PET-MAD-S 1.6 (machine-learned potential) run on ZrMoSn2S8 (C2/m), -2.4% uniaxial strain along [100] finished: strain energy = 3.082 meV/atom, uniaxial stress (tension positive) = -1.747 GPa
LDA run on FeSi (Pm-3m), +1% biaxial strain in the (111) plane finished: strain energy = 2.236 meV/atom, mean in-plane stress (negative in compression) = 4.228 GPa
PBEsol run on Cs2LiYI6 (Fm-3m), +2% uniaxial strain along [110] finished: strain energy = 1.015 meV/atom, uniaxial stress (tension positive) = 0.398 GPa
SevenNet-l3i5 (machine-learned potential) run on tetragonal scheelite LuNbO4, +2.4% biaxial strain in the (001) plane finished: strain energy = 13.31 meV/atom, mean in-plane stress (negative in compression) = 6.882 GPa
LDA run on Pd6NiBi (P4/mmm), -2% uniaxial strain along [001] finished: strain energy = 0.476 meV/atom, uniaxial stress (tension positive) = -0.904 GPa
r2SCAN run on ordered Hg0.6Zn0.4Se (Cm), +2% uniaxial strain along [100] finished: strain energy = 2.218 meV/atom, uniaxial stress (tension positive) = 1.357 GPa
PET-MAD-S 1.6 (machine-learned potential) run on Hg5ZnSe5Te (P3), +3% biaxial strain in the (0001) plane, other dimensions held finished: strain energy = 16.23 meV/atom, mean in-plane stress (negative in compression) = 2.775 GPa
PBEsol run on Cu4Cd2HfSnS8 (Amm2), +1.6% uniaxial strain along [100] finished: strain energy = 1.069 meV/atom, uniaxial stress (tension positive) = 1.118 GPa
r²SCAN+D3(BJ) run on H5NCl2 (Imm2), +5.4% shear strain between [010] and [001] finished: strain energy = 0.387 meV/atom, shear stress τ = 0.166 GPa
r2SCAN run on CSi4 (Imm2), +3% biaxial strain in the (001) plane finished: strain energy = 19.88 meV/atom, mean in-plane stress (negative in compression) = 6.594 GPa
PBEsol run on delafossite LaCuO2, +1.5% biaxial strain in the (11-20) plane finished: strain energy = 4.772 meV/atom, mean in-plane stress (negative in compression) = 2.854 GPa
PET-OMat-S (machine-learned potential) run on Mn3Co2Ni7 (Pmmm), -2.25% uniaxial strain along [100], other dimensions held finished: strain energy = 4.002 meV/atom, uniaxial stress (tension positive) = -5.189 GPa
PET-MAD-S 1.6 (machine-learned potential) run on C49 ZrSi2, +2% biaxial strain in the (010) plane finished: strain energy = 10.61 meV/atom, mean in-plane stress (negative in compression) = 4.840 GPa
PBEsol run on wolframite-type MgWO4 (P2/c), +1% biaxial strain in the (001) plane, other dimensions held finished: strain energy = 1.804 meV/atom, mean in-plane stress (negative in compression) = 3.057 GPa
PBEsol run on In5C3N (P63mc), +1.5% biaxial strain in the (10-10) plane, other dimensions held finished: strain energy = 5.071 meV/atom, mean in-plane stress (negative in compression) = 3.377 GPa
rev-vdW-DF2 run on HoSCl (Pmmn), +0.75% uniaxial strain along [001] (remark: doubtful) finished: strain energy = -0.026 meV/atom
PBEsol run on Ga2InPAs2 (P3m1), +3% biaxial strain in the (0001) plane finished: strain energy = 17.68 meV/atom, mean in-plane stress (negative in compression) = 3.881 GPa
CHGNet 0.3.0+D3(BJ) (machine-learned potential) run on Sc2In2Al3N7 (Cm), -0.8% uniaxial strain along [010] finished: strain energy = 0.162 meV/atom, uniaxial stress (tension positive) = -0.992 GPa
PET-OMAD-S (machine-learned potential) run on TaV5Rh2 (P-4m2), +2% biaxial strain in the (001) plane, other dimensions held finished: strain energy = 16.88 meV/atom, mean in-plane stress (negative in compression) = 9.391 GPa
r²SCAN+D3(BJ) run on C4H9N (P21/c), +2.25% shear strain between [100] and [010] finished: strain energy = 0.112 meV/atom, shear stress τ = 0.131 GPa
r2SCAN run on RhSn2 (Cmce), -1% uniaxial strain along [100] finished: strain energy = 0.943 meV/atom, uniaxial stress (tension positive) = -1.389 GPa
PBEsol run on Ta2Nb2VC5 (R3m), +0.75% biaxial strain in the (0001) plane (remark: doubtful) finished: strain energy = 2.089 meV/atom
rigid-ion Morse (force field) run on monoclinic ZrO2, +3% shear strain between [010] and [100] finished: strain energy = 5.686 meV/atom, shear stress τ = 5.137 GPa
SevenNet-0 (machine-learned potential) run on Cs2NaNbOF5 (I4mm), -0.5% uniaxial strain along [110] finished: strain energy = 0.051 meV/atom, uniaxial stress (tension positive) = -0.178 GPa